DFT results

Cs6PdTa4F28 (P-1)
functional: r2SCAN+rVV10
B0: 19 GPa

NaTlGa2Te3 (C2/m)
functional: r²SCAN
ion-clamped dielectric constant (r²SCAN): 9.24

Cs2AgSbSe4 (P-1)
functional: r2SCAN+rVV10
calculated density: 4.92 g cm⁻³
decomposition energy (negative if stable): 7 meV per atom
crystal binding energy relative to isolated atoms: 3.07 eV per atom

BiPO4 (P21/c), temperature: 300
functional: Boltzmann equation in PET-MAD, on a structure that the potential relaxed and DFT didn't
MLIP-BTE ⟨κ_lat⟩ at 300 K: 1.35 W m-1 K-1
κL along the highest-κL direction (BTE, MLIP, 300 K): 1.54 W m-1 K-1
lowest directional lattice thermal conductivity at 300 K from the Boltzmann transport equation with a machine-learning interatomic potential: 1.21 W m-1 K-1
ratio of maximum to minimum directional lattice thermal conductivity at 300 K from the Boltzmann transport equation with a machine learning interatomic potential: 1.27
orientation-averaged phonon thermal conductivity at 300 K excluding phonon-isotope scattering (BTE with MLIP force constants): 1.35 W m-1 K-1
mean ratio of phonon linewidth to phonon frequency at 300 K from the Boltzmann equation with MLIP force constants: 4.81 %